DFT results

ZrMnAl [Imma] by r2SCAN -> root mean square Fermi velocity 3.23 10⁵ m/s, ωp (E ∥ a) 3.70 eV, plasma frequency ωp along b 2.86 eV, plasma energy along the c direction 3.25 eV
Cs2Sr2Ta3O10 [I4/mmm] by r2SCAN+rVV10 -> atomic volume 15.0 A^3/atom
GaSi2P3 [P4/m] by r2SCAN -> density 2.89 g/cm³, formation energy ΔEcp relative to the most competing phases 119 meV/atom, E_coh per atom 3.90 eV/atom
Ta3ZnN [Cmcm] by r2SCAN -> modulus of elasticity in shear 106 GPa, elastic modulus 278 GPa
Tl2WO4 [P-1], (10-2) facet by r2SCAN+rVV10 -> surface energy per unit area 0.28 J/m2
MnNi2Ag3 [Fd-3m] by r2SCAN -> heat of formation 0.05 eV/atom
YAl2 [I41/amd], compare: structure by RPBE -> electronic band gap from the Hammer–Hansen–Nørskov (RPBE) functional 0.00 eV; vs measured: YAl2 (Fd-3m): band gap = 0 eV (a metal, no gap)
La8AuTa7O32 [P1] by r2SCAN -> calculated direct band gap 1.44 eV, calculated band gap with SOC 1.46 eV
CaTa3Ru4 [Im-3m] by r2SCAN -> bulk elastic modulus 226 GPa
Nd3Au3Sb4 [I-43d] by r2SCAN -> atomic volume 25.6 A^3/atom
Rh2AlB2 [Cmmm] by r2SCAN -> modulus of elasticity in shear 64 GPa, elastic modulus 175 GPa
BaGa4O7 [P312] by r2SCAN -> heat of formation -2.31 eV/atom
Na2PdPtIn [P2/m] by r2SCAN+rVV10 -> heat of formation -0.30 eV/atom
Sc4SeS4 [P-1] by r2SCAN -> bulk elastic modulus 80 GPa
LiSn2O3(OH)3 [P1] by r2SCAN+rVV10 -> atomic volume 10.0 A^3/atom
Pt2AuAl [P4/nmm], (001) surface by r2SCAN -> work function Φ 5.21 eV
Ba4Lu6O13 [Iba2] by r2SCAN -> heat of formation -3.45 eV/atom
Ni4Ga3Ge4 [R3m] by LDA -> calculated bandgap 0.00 eV
Zr4N5H [I4], (110) surface by r2SCAN -> work function Φ 2.49 eV
Ac2CoGe [R3m] by r2SCAN+rVV10 -> net magnetic moment μ 0.19 μB per atom
PbAs2O6 [P-31m], (0001) facet by r2SCAN -> surface energy per unit area 0.46 J/m2
Li3VO4 [I-42m] by PBEsol -> modulus of elasticity in shear 36 GPa, elastic modulus 92 GPa
NbSn2 [Fddd], (011) facet, slab: large by r2SCAN -> adsorption energy E_ads of H at the r2SCAN level -0.28 eV, adsorption energy E_ads of S at the r2SCAN level -1.84 eV, r2SCAN adsorption energy of H relative to that of S 1.56 eV
MnTiO4 [P-421m] by r2SCAN+U -> modulus of elasticity in shear 121 GPa, elastic modulus 310 GPa